Calculated properties

Within PBEsol, AlAgCo2 (P3m1) is found to have an elastic constant C12 of 139.9 GPa, an elastic constant C13 of 94.42 GPa, an elastic constant C33 of 266.4 GPa, an elastic constant C44 of 57.92 GPa, a largest spin moment on one atom of 1.831 μB and a Poisson's ratio (Hill average) of 0.335.

Fe2CoGe (P4/mmm) was studied in BEEF-vdW, where its elastic constant C12 equals 204.6 GPa, its elastic constant C13 equals 129.5 GPa, its elastic constant C33 equals 264.8 GPa, its elastic constant C44 equals 70.07 GPa, its largest spin moment on one atom equals 2.357 μB and its Poisson's ratio (Hill average) equals 0.407.

Within PBEsol, CuNiRh (P3m1) is found to have an elastic constant C12 of 151.3 GPa, an elastic constant C13 of 129.4 GPa, an elastic constant C33 of 377.3 GPa, an elastic constant C44 of 83.51 GPa, a largest spin moment on one atom of 0.674 μB and a Poisson's ratio (Hill average) of 0.302.

Within PBEsol, Cd2NiCo (P4/mmm) is found to have an elastic constant C12 of 104.0 GPa, an elastic constant C13 of 121.0 GPa, an elastic constant C33 of 130.6 GPa, an elastic constant C44 of 87.96 GPa, a largest spin moment on one atom of 1.214 μB and a Poisson's ratio (Hill average) of 0.353.

Cu3Cr (Fm-3m) was studied in PBEsol (remark: not the ground state), where its elastic constant C12 equals 140.7 GPa, its elastic constant C44 equals 109.3 GPa, its largest spin moment on one atom equals 2.990 μB and its Poisson's ratio (Hill average) equals 0.384.

FeMn2Si (F-43m) was studied in PBEsol (remark: not the ground state; doubtful), where its elastic constant C12 equals 188.2 GPa, its elastic constant C44 equals 184.8 GPa, its largest spin moment on one atom equals 2.208 μB, its Poisson's ratio (Hill average) equals 0.261, its longitudinal speed of sound in a polycrystal equals 7.693 km/s and its transverse speed of sound in a polycrystal equals 4.373 km/s.

Within PBEsol, L12 Ni3Pd (Pm-3m) is found to have an elastic constant C12 of 175.9 GPa, an elastic constant C44 of 128.9 GPa, a largest spin moment on one atom of 0.710 μB, a Poisson's ratio (Hill average) of 0.307, a longitudinal speed of sound in a polycrystal of 5.820 km/s and a transverse speed of sound in a polycrystal of 3.068 km/s.

Within LDA, CdFeRhSc (F-43m) is found to have an elastic constant C12 of 136.2 GPa, an elastic constant C44 of 78.04 GPa, a largest spin moment on one atom of 1.838 μB and a Poisson's ratio (Hill average) of 0.351.

AgAuNi2 (Fm-3m) was studied in LDA, where its elastic constant C12 equals 193.1 GPa, its elastic constant C44 equals 116.5 GPa, its largest spin moment on one atom equals 0.109 μB and its Poisson's ratio (Hill average) equals 0.391.

Within vdW-DF2, Au3Cr (Pm-3m) is found to have an elastic constant C12 of 79.49 GPa, an elastic constant C44 of 28.75 GPa, a largest spin moment on one atom of 4.272 μB, a Poisson's ratio (Hill average) of 0.384, a longitudinal speed of sound in a polycrystal of 2.995 km/s and a transverse speed of sound in a polycrystal of 1.299 km/s.

RuCrZrV (P4mm) was studied in PBEsol, where its elastic constant C12 equals 121.5 GPa, its elastic constant C13 equals 140.9 GPa, its elastic constant C33 equals 331.4 GPa, its elastic constant C44 equals 37.70 GPa, its largest spin moment on one atom equals 0.522 μB and its Poisson's ratio (Hill average) equals 0.363.

Ni3N (P-6m2) was studied in r2SCAN, where its elastic constant C12 equals 146.2 GPa, its elastic constant C13 equals 130.9 GPa, its elastic constant C33 equals 372.2 GPa, its elastic constant C44 equals 62.44 GPa, its largest spin moment on one atom equals 0.755 μB and its Poisson's ratio (Hill average) equals 0.319.

Within PBEsol, ZnFeZr2 (P4/mmm) is found to have an elastic constant C12 of 92.95 GPa, an elastic constant C13 of 107.6 GPa, an elastic constant C33 of 168.7 GPa, an elastic constant C44 of 24.06 GPa, a largest spin moment on one atom of 0.844 μB and a Poisson's ratio (Hill average) of 0.373.

Within PBEsol, RhCoMnHf (F-43m) is found to have an elastic constant C12 of 163.3 GPa, an elastic constant C44 of 89.14 GPa, a largest spin moment on one atom of 3.589 μB, a Poisson's ratio (Hill average) of 0.357, a longitudinal speed of sound in a polycrystal of 4.769 km/s and a transverse speed of sound in a polycrystal of 2.248 km/s.

Within PBEsol, CdMn2Y (R3m) (remark: doubtful) is found to have an elastic constant C12 of 15.30 GPa, an elastic constant C13 of 58.04 GPa, an elastic constant C33 of 76.49 GPa, an elastic constant C44 of 53.59 GPa, a largest spin moment on one atom of 1.814 μB and a Poisson's ratio (Hill average) of 0.298.

Within PBEsol, PbCo2Mn (Fm-3m) is found to have an elastic constant C12 of 145.2 GPa, an elastic constant C44 of 93.37 GPa, a largest spin moment on one atom of 3.253 μB, a Poisson's ratio (Hill average) of 0.327, a longitudinal speed of sound in a polycrystal of 4.756 km/s and a transverse speed of sound in a polycrystal of 2.412 km/s.